Computed values

HSE06 on r²SCAN geometries run on amorphous InGaZnO4 (cooled at 3 K/ps), O atom (bonded to 1 In and 2 Ga; 3.52 Å from the defect) at an O vacancy (charge +2; the missing O was bonded to 2 Ga and 2 Zn; nearest metals Ga at 2.1 Å, Zn at 2.2 Å, Zn at 2.3 Å, Ga at 2.4 Å and In at 3.4 Å) (remark: such values missed their lab check; a learned potential made the glass) finished: ¹⁷O C_Q = 5.46 MHz
PBEsol (partly with r²SCAN force constants) + T-matrix run on bixbyite indium sesquioxide (Ia-3, #206), arsenic-for-indium substitution (As_In), In site with S6 symmetry, charge state +2 (remark: not checked against measurements; the defect's scattering is probably a little low; a charged defect's resonance can depend on the cell's size) finished: lowest phonon scattering resonance frequency (sharp or broad) from phase-shift analysis = 3.8 THz
RPBE ΔSCF on r²SCAN+rVV10 geometries run on bare (111)-oriented rhodium surface, surface Rh atom (bonded to 9 Rh, and to 2 C of the adsorbate; level with the adsorbate-free surface's top heavy atom; one of 3 alike) beside the adsorbed product of the step C5H5* → C5H4* + H* (earlier: Cp is adsorbed alone), θ = 1.01 nm⁻² (remark: its lab check passed, but had no case like this; the product may have lower forms) finished: Rh 3d5/2 core-level binding energy relative to EF (calibrated against one experimental peak) = 307.19 eV, ΔEB(Rh 3d5/2) relative to the substrate line = -0.03 eV
transition-state theory on r²SCAN+rVV10 run on amorphous Si44O66 cell representing SiOₓ at x = 1.5, reaction Si-Si + HCl → Si-Cl + H-Si of one molecule with one Si-Si bond, one 2.42 Å Si–Si bond chosen for a low-energy product, attacked Si bonded to 2 O and 2 Si, leaving Si bonded to 2 O and 2 Si at 102°, 111° and 117° to the bond (remark: not checked against measurements; the glass is a bond-switching model; other bonds change too; may be several orders of magnitude too high; the highest of 3 saddles; no tunnelling or back reaction) finished: log10 of the first-order rate constant in s⁻¹ at 25 °C for a molecule adjacent to the bond = -16.2, log10 of the reaction rate per bond in s⁻¹ at 25 °C, in equilibrium with the gas at 1 bar = -20.2
TASK on r²SCAN geometries run on mercury-doped GaAs (F-43m) with a dopant concentration of 6.9×10²⁰ atoms/cm³ (3.12% of the gallium replaced), periodic dopants in the neutral charge state, lattice vectors of the r2SCAN-relaxed undoped host, spin-orbit effects omitted (remark: not checked against measurements) finished: shift caused by doping in the lowest of the levels split from the top of the valence band = -0.672 eV, spectral weight of the lowest sublevel of the split valence band edge = 10 %, doping-induced shift of the second-lowest sublevel of the split valence band edge = 0.168 eV, spectral weight carried by the second-lowest component of the split valence band maximum = 88 %
RPBE run on copper (Fm-3m, #225), ordered alloy formed by replacing 1 out of every 16 Cu atoms with Ru, neutral Im-3m Cu15Ru cell finished: lattice constant a_avg expressed for the parent unit cell = 3.687 angstrom
ωB97M-V/SMD//B3LYP-D4 run on second reaction intermediate for Si–N bond cleavage by H3PO4 in the silicon nitride cluster model SiF3-N(SiH3)2 in aqueous solution, 6 further explicit waters, etchant at 1 mol/L, associative path; at this point: adduct finished: bond order (Wiberg) of the Si–N linkage to the departing fragment = 0.46, IAO partial charge of the central Si = 2.00 e, IAO charge on the leaving N = -1.12 e, Wiberg index of the Si–O bond just formed = 0.65
a mean-field microkinetic model on r²SCAN+rVV10//rev-vdW-DF2 (worse than guessing on published processes) run on thermal ALD of CuAl2 on Al/Cu-terminated θ-CuAl2(101) from Cu(P(CH3)3)Cp, then Al(CH3)3, doses: 10 Pa for 2 s then 100 Pa for 10 s, with 5 s purges (remark: this model missed its lab check; the precursor already loosens a ligand as it lands; the model has no sink for the precursor's carbon, so any that stays limits growth; saturation is unsure, as dense layers rebuild the surface; unlimited, CVD-like growth from an endless supply of gas, off the film's composition, with solid C favoured; the amount may depend on the film's assumed reach; the co-reactant alone keeps depositing its own metal) finished: net growth per cycle (GPC) of Al at 300 °C = 710 atoms/nm², net growth per cycle (GPC) of Cu at 300 °C = 39 atoms/nm², net growth per cycle (GPC) of Al at 400 °C = 15000 atoms/nm², net growth per cycle (GPC) of Cu at 400 °C = 36 atoms/nm²
optB88-vdW//rev-vdW-DF2 run on reaction Ru(dmbd)(CO)3* → Ru(dmbd)(CO)2* + CO* on Al-terminated RuAl(100) precovered with 1.9 CH3CH(CH2)CH3 per nm², 1.61 nm² cell, dmbd: 2,3-dimethylbutadiene (remark: the same calculation in rev-vdW-DF2 missed its lab check on clean surfaces' barriers; the saddle has no imaginary mode on a rigid slab; any barrier to entering the layer is left out) finished: transition-state energy relative to the gas-phase reactant = -1.11 eV
r²SCAN+rVV10 run on tin substituting for molybdenum next to one hydrogen adatom in free-standing monolayer 2H-MoS2 (remark: not checked against measurements) finished: formation energy when neutral (from α-Sn, H2 gas and bcc Mo) = 5.26 eV
DD-PBE0 on HSE06 geometries run on monoclinic zirconium oxide (P21/c, #14), lead-for-zirconium substitution (Pb_Zr), charge -1, spin 1/2, about C1 symmetry, nucleus: Pb with 7 O at 2.17 to 2.48 Å, part of the defect and with the most spin (remark: this charge is never the stable one) finished: net unpaired spin inside the atomic Voronoi polyhedron = 0.331 electrons
HSE run on hexagonal lanthanum(III) oxide (P-3m1, #164), titanium-for-lanthanum substitution (Ti_La), spin-polarized, total moment 1 μB at charge state 0 and 0 μB at charge state -1, not the lowest-energy structure but a metastable one at charge state 0 (remark: the spin is unsure; a lower electronic state was found; one vibration describes it poorly; such values missed their lab check) finished: Huang–Rhys S of the final charge state 0 after a vertical transition at the geometry of charge state -1 = 41, 1D effective phonon energy ħΩ, charge 0, 0/-1 CCD = 23 meV, Huang–Rhys S of the final charge state -1 after a vertical transition at the geometry of charge state 0 = 75, 1D effective phonon energy ħΩ, charge -1, 0/-1 CCD = 16 meV
r²SCAN run on ZB gallium(III) arsenide, oxygen-hydrogen pair (O_As–H_i), charge 0, C3v symmetry, local vibrational mode: the highest of 4, mainly a stretch of Ga-H (remark: the cell may be too small) finished: change in harmonic wavenumber upon deuteration at the defect's H site = -603.1 cm⁻¹, harmonic H/D frequency ratio with the defect's H replaced by D = 1.406
PBE0-D3(BJ)//ωB97X-D3(BJ) run on gas-phase formation of WH2(O)F2 and BH2F from WH(O)F3 and BH3 via ligand exchange (remark: not checked against measurements) finished: enthalpy of the singlet transition state for step 2 of 2 relative to the separated reactants at 298 K = -46.4 kJ/mol
CCSD(T)//ωB97X-D3(BJ) run on gaseous AlMe2(NEt2), name: (diethylamido)dimethylaluminium (remark: not checked against measurements) finished: adiabatic ionization energy = 7.59 eV
r²SCAN on r²SCAN+rVV10 geometries run on hydroxylated monoclinic HfO2(-111), with 2.3 terminal OH and 2.3 bridging OH per nm², reacted Hf(NEt2)4 (turned into C16H41HfN4 (with H from the slab, on O)), coverage 0.57 per nm² (remark: other products may be lower) finished: vacuum level with the adsorbate relative to that of the adsorbate-free surface = -0.39 eV
LDA run on polar orthorhombic (Pca21) ZrO2 with Al on 6.25% of the cation sites and Cl on 3.12% of the anion sites, stress-free, one quasi-random Zr30Al2O62Cl2 cell, single domain, axis 1 the long one and 3 along the polarization as counted from fluorite (remark: not checked against measurements) finished: 33 component of the piezoelectric stress tensor e = -2.08 C/m², 31 component of the piezoelectric stress tensor e = -1.89 C/m², 32 component of the piezoelectric stress tensor e = -2.24 C/m², 15 component of the piezoelectric stress tensor e = -0.30 C/m², 24 component of the piezoelectric stress tensor e = 0.69 C/m²
r²SCAN with HSE06 band edges run on Al7BN8 (Cm), Bi on Al's site, an ordered alloy, on the 4b site with 4 N neighbours at a mean 1.88 Å (remark: the carriers may be the host's own; a charge may not be stable) finished: q_min (lowest stable charge state) = -2 e
ωB97X-D3(BJ) run on gas-phase silylation NbCp(CO)4 + SiH4 → Nb(SiH3)(CO)4 + CpH (remark: an atom bridges the metal and another atom in the product) finished: ΔSr(T = 298 K, P = 1 bar) = 38.6 J/(mol K), zero-point energy difference (products minus reactants) = 4.1 kJ/mol
r²SCAN molecular dynamics run on a-SiO2 with 1.4 free OH/nm², one impact of a neutral 25 eV Kr atom, incident along the normal, aimed at a point 0.1 Å from the highest Si atom, on a line that passes 1.28 Å from O at the top and 1.96 Å from H 0.1 Å above the top, slab at 0 K, depths below the host's highest atom, negative above it (remark: the total energy wasn't well conserved; one trajectory, not a mean; a learned potential made the glass) finished: projectile kinetic energy Ek at time 1.3 fs = 25.02 eV, projectile kinetic energy Ek at time 10.3 fs = 24.83 eV, projectile kinetic energy Ek at time 19.3 fs = 23.34 eV, projectile kinetic energy Ek at time 28.3 fs = 18.26 eV, projectile kinetic energy Ek at time 40.3 fs = 6.76 eV, projectile kinetic energy Ek at time 80.8 fs = 0.25 eV
LDA run on antipolar orthorhombic (Pbca) Hf0.5Zr0.5O2, clamped to the polar phase's (011) plane at -2% biaxial strain, in its own lowest orientation, one quasi-random Hf16Zr16O64 cell (remark: not checked against measurements) finished: total energy relative to the ferroelectric orthorhombic (Pca2_1) film = -17.8 meV per formula unit
HSE06 on r²SCAN geometries run on amorphous In-Ga-Zn oxide (In:Ga:Zn = 2:1:3), O atom (bonded to 4 Zn; 3.12 Å from the defect) at an O vacancy (charge 0; the missing O was bonded to 1 In, 1 Ga and 2 Zn; nearest metals Zn at 1.6 Å, Zn at 1.6 Å, In at 2.0 Å, Ga at 2.3 Å and Zn at 3.3 Å) (remark: such values missed their lab check; a learned potential made the glass) finished: ¹⁷O C_Q = -2.96 MHz
HSE06 on r²SCAN+rVV10 geometries run on untwisted (0°) GaSe bilayer with AbbA BccB interlayer registry, compressive normal stress of 1 GPa across the layers, letters run bottom to top, capital letters denote anions (remark: not checked against measurements) finished: valence band edge vs. the vacuum level above the top surface (at 0.14 of the way along Γ→K) = -5.900 eV, wavefunction weight on layer 1 from the bottom at the valence band edge Ev = 49 %, wavefunction weight on layer 2 from the bottom at the valence band edge Ev = 51 %, energy of the conduction band bottom at the zone centre with the top-side vacuum level set to zero = -3.525 eV, layer 1 contribution to the CBM (layers counted from the bottom) = 50 %, layer 2 contribution to the CBM (layers counted from the bottom) = 50 %
TASK on r²SCAN+rVV10 geometries run on a shorted capacitor of wurtzite Al0.67Sc0.33N (0001) between Mo(110) electrodes, 8 cation planes thick, ordered alloy with zigzag chains of the rarer cation, bcc Mo strained to fit the film, abrupt single-domain model, with Pt in place of the metal of the electrode's first plane at its top interface, polarized away from the top interface (remark: not checked against measurements; an electrode reconstructed) finished: shift of the electron Schottky barrier at the upper interface relative to the unmodified interface = 1.01 eV